Computed values

| formula | space group | case | theory | remark | formation energy per atom [eV atom⁻¹] |
|---|---|---|---|---|---|
| PbAl2SnO6 | R32 | - | SevenNet-l3i5 (machine-learned potential) | - | -2.0 |
| Ge3NiSc3 | Pnma | - | PBE | - | -0.8 |
| S4SnV | P-6m2 | - | PET-OMat-S (machine-learned potential) | doubtful: it includes the strain energy of another functional's geometry | -0.4 |
| antiperovskite Fe3GaN | Pm-3m | spins ferromagnetic | r2SCAN | doubtful: it includes the strain energy of another functional's geometry | -0.1 |